[RPBE + defect scattering theory] Al8Mo3 [C2/m], Al on Mo's site, the 4i Mo site, cell with β = 101° (remark: not checked against measurements; only the initial slope, as a whole at.% may add far less; may not be converged with the cell's size): Δρ_0,avg/c in the dilute limit = 4230 μΩ cm per at.%
[LAK on r2SCAN geometries] a-In–Ga–Zn–O with cation ratio In:Ga:Zn = 2:1:2, O vacancy (charge +1; the missing O was bonded to 1 In, 1 Ga and 1 Zn; nearest metals In at 2.1 Å, Zn at 2.2 Å, Ga at 2.5 Å, Zn at 3.4 Å and Zn at 3.5 Å) (remark: not checked against measurements; a learned potential made the glass; it may ionize in a larger cell; this form is never the stable one in HSE06): rms EPR linewidth ΔB_rms (whole pattern, In, Ga and H hyperfine structure) = 302.6 mT, standard deviation of the full EPR spectrum due to In, Ga and H hyperfine splittings excluding the largest-contributing nucleus = 18.0 mT, fractional spin participation ratio in a supercell of approximately 160 atoms = 0.052
[HSE06 hybrid DFT] monoclinic HfO2 [P21/c], interstitial W, charge +1, spin 1/2, about C1 symmetry, nucleus: W with 6 O at 2.09 to 2.21 Å and 4 Hf at 2.59 to 2.84 Å, part of the defect and with the most spin (remark: transition-metal guests' couplings missed their lab check; the orbital term is left out, and may be large; the isotropic part lacks core polarization; in a test radical the isotropic part was over 25% off the all-electron value): axial hyperfine parameter b for ¹⁸³W (with A∥ = a + 2b) = 13.3 MHz
[ωB97M-V//PBE0-D3(BJ)] gas-phase reaction Ni(OAc)2 → Ni(OAc) + OAc (remark: not checked against measurements; a ground state's spin is unsure): bond dissociation enthalpy at 298 K = 412.4 kJ/mol, Gibbs energy change on reaction at 298 K and 1 bar = 358 kJ/mol, Gibbs energy change on reaction at 500 K and 1 bar = 319 kJ/mol, Gibbs energy change on reaction at 700 K and 1 bar = 281 kJ/mol
[HSE06 on r2SCAN+rVV10 geometries] polar Pca2₁ ZrO2 containing Sr on 9.38% of cation sites together with compensating O-site vacancies on 4.69% of O sites, stress-free, one quasi-random Zr29Sr3O61 cell (remark: not checked against measurements): calculated energy gap (counting any defect levels) = 5.11 eV
[LAK on r2SCAN geometries] amorphous InGaZnO4 generated with a cooling rate of 3 K/ps, Ga atom (bonded to 4 O; 3.61 Å from the defect) at an O vacancy (charge +2; the missing O was bonded to 3 In; nearest metals In at 1.9 Å, In at 2.3 Å, In at 2.3 Å, Ga at 3.0 Å and Ga at 3.5 Å) (remark: such values missed their lab check; a learned potential made the glass): ⁷¹Ga C_Q = -22.8 MHz
[RPBE//rev-vdW-DF2] the reaction CH3CH(CH3)NC(CH3)NC(CH2)CH2* → CH3C(CH3)NC(CH3)NC(CH2)CH2* + H* on Cu(111) (remark: not checked against measurements): reaction energy E_rxn, non-interacting separate adsorbates = 0.40 eV
[r2SCAN meta-GGA] fcc Ir Σ11 (113)[1-10] symmetric tilt GB with Ti at the boundary, substituting for Ir, 8.16 solute atoms per nm² (remark: the solute's site lies off the boundary plane): minimum Ti–Ir separation = 2.63 Å, smallest distance between two Ti atoms = 2.72 Å, titanium solute charge by Bader partitioning = 1.50 e, change in grain boundary normal expansion with respect to the clean boundary = 0.03 Å
[r2SCAN+rVV10] amorphous SiO2 with 4.1 OH per nm², MoOCl4 adsorbed on a full inhibitor layer of acetic acid (bound by AcOH + OH* → C2H3O2* + H2O; 3.4 per nm²), less one molecule per cell,, 1.45 nm² cell (remark: not checked against measurements; one patch of a glass that a learned potential made; the slab has a lower form): adsorption energy of the intact molecule, negative when bound = -0.97 eV
[r2SCAN+rVV10//PBE0-D3(BJ)] gas-phase reaction MoOCl → MoCl + O (remark: not checked against measurements): Δ_rH(298 K) = 615.6 kJ/mol
[RPBE//rev-vdW-DF2] cleavage of bromine from surface-bound AlBrCl, with AlCl and Br both staying adsorbed, on Al3Ta(110) terminated by aluminum: forward barrier E_a,fwd, referenced to the adsorbed reactant = 0.50 eV
[transition-state theory on optB88-vdW//r2SCAN+rVV10] bare NiSi(010) surface, indexed in Pnma with b as the shortest axis, HfCl4 adsorbed on a full inhibitor layer of butanethiol (bound by BuSH → C4H9S* + H*; 4.4 per nm²), 1.13 nm² cell, gas at 10 Pa (remark: not checked against measurements; the slab has a lower form; with estimated vibrations): log10 of the equilibrium fractional coverage by the intact molecule at 250 °C, ignoring reactions = -5.7
[r2SCAN+rVV10] fluorinated (0001)-oriented alpha-phase Al2O3, fluorine areal density 10.2×10¹⁴ cm⁻², reaction Al* + 3 F* + 3 SiI4(g) → Al vacancy + AlI3(g) + 3 SiFI3(g) at a top Al atom (originally bonded to 3 F and 3 O), in a rebuilt form of the surface, 1.37 nm² cell (remark: this method missed its lab check on which materials etch; the starting site has a lower form; the surface has many rebuilt forms, and lower ones may exist): overall ΔE per removed atom = 3.97 eV
[ωB97M-V//ωB97X-D3(BJ)] the gas-phase dissociative electron attachment e⁻ + MoOClI → MoOCl + I⁻ (remark: not checked against measurements): 0 K thermochemical threshold energy = 0.06 eV
[optB88-vdW//rev-vdW-DF2] the reaction chain-C6* → 2 CCC* on Mo(321), chain-C6: a chain of bare carbon atoms (remark: the same calculation in rev-vdW-DF2 missed its lab check): forward barrier E_a,fwd, referenced to the adsorbed reactant = 0.92 eV
[r2SCAN on r2SCAN+rVV10 geometries] O(2×2)/Ru(0001) surface with hcp-site O at 1/4 ML coverage, surface Ru atom (bonded to H and 9 Ru; 1.2 Å below the adsorbate-free surface's top heavy atom; one of 2 alike) beside reacted SiH4 (split into SiH2 (on Ru) and 2 × H (on Ru)), coverage 0.99 per nm² (remark: other products may be lower): ground-state partial charge on Ru from Bader analysis = 0.04 e, Bader charge of Ru with the core hole (hole charge included) = -0.25 e
[r2SCAN meta-GGA] TiAl3 [I4/mmm], Ag on Ti's site (remark: not checked against measurements): E_sol(Ag), μ_Ag = E_bulk(Ag), μ_Ti = E_bulk(Ti) = 2.27 eV
[PBEsol (partly with r2SCAN force constants) + T-matrix and Boltzmann transport] 4H-SiC [P63mc], Be on C's site, 4H polytype, quasi-cubic (k) C site, charge +4, Be relaxed off the site, like an interstitial beside a vacancy, no free-carrier scattering, 1e20 defects/cm³, averaged over directions (remark: the same calculation in r2SCAN missed its lab check on dopants that give free carriers; the defect's scattering is probably a little low; from a small supercell, whose images affect the defect strongly): k_L (T = 300 K, boundary scattering length 20 nm) = 22.3 W/(m K), k_L (T = 300 K, boundary scattering length 100 nm) = 44.3 W/(m K), k_L (T = 300 K, boundary scattering length 1000 nm) = 79.6 W/(m K)
[RPBE-D3//r2SCAN+rVV10] SiH4 on bare wurtzite-structured ZnO(10-10), coverage 0.75 per nm², intact (remark: not checked against measurements; at best metastable, as a reacted form is lower in r2SCAN+rVV10): ΔE_ads (negative means binding) = -0.53 eV
[PBE0-D3(BJ)] gas-phase reaction GaCl3(NHMe2) → GaCl3 + HNMe2: d(Ga-N) to the leaving ligand in the reactant = 2.049 Å, total Wiberg-Mayer bond order to the leaving ligand = 0.45, relaxed stretching force constant of the bond being broken = 136 N/m, QTAIM charge of the leaving ligand in the reactant = 0.17 e, D_e (frozen fragment geometries) = 201 kJ/mol
[HSE06 (partly with r2SCAN force constants) + T-matrix and Boltzmann transport] Si-I, F substitutional (FSi), neutral, 1 unpaired electron, F relaxed off the site, like an interstitial beside a vacancy (remark: the same calculation in r2SCAN missed its lab check; leaves out scattering by the defect's spin or reorientation; rough, as its spin state depends on the k-points; rough, as an atom is too loosely held to be harmonic): number density of defects degrading the 300 K lattice thermal conductivity by 10% = 1.3e+18 per cm³, number density of defects degrading the 300 K lattice thermal conductivity by 50% = 2.6e+19 per cm³
[LAK on r2SCAN geometries] a-In–Ga–Zn–O with cation ratio In:Ga:Zn = 3:1:1, In atom (bonded to 5 O at 2.06 to 2.18 Å), defect-free, quenched sample 1 (remark: such values missed their lab check, which had only other elements; a learned potential made the glass): ¹¹⁵In quadrupolar coupling constant C_Q = -208 MHz
[HSE06-D3(BJ)//r2SCAN+rVV10] NiCl2(10-14), reaction NiI* + Cl* → Ni vacancy + NiClI(g) at a top Ni atom (originally bonded to 5 Cl), 1.44 nm² cell (remark: not checked against measurements): ΔE_des of the etch product = 3.34 eV
[r2SCAN-D4//PBE0-D3(BJ)] gas-phase reaction TaF4(NHMe) → TaF4 + NHMe (remark: not checked against measurements): bond dissociation enthalpy at 298 K = 370.8 kJ/mol